With r2SCAN+rVV10 with HSE06 band edges, we obtain for Ti (0001)/Cu2O (111) (remark: this method failed a lab check: a barrier's change between two metals on one substrate) an electron barrier of 0.663 eV and a hole barrier of 1.29 eV. Calculations on Cu(001) on PbWO4(001) (scheelite structure) with r2SCAN+rVV10 with HSE06 band edges yield an electron barrier of 1.48 eV. With r2SCAN+rVV10 with HSE06 band edges, we obtain for TiAl3 (001)/SnF3 (100) (remark: this method failed a lab check: a barrier's change between two metals on one substrate) an electron barrier of 1.10 eV and a hole barrier of 2.87 eV. With r2SCAN+rVV10 with HSE06 band edges, we obtain for Au (111)/GdTaO4 (010) (remark: this method failed a lab check: a barrier's change between two metals on one substrate; 4f levels left out) an electron barrier of 1.83 eV and a hole barrier of 3.77 eV.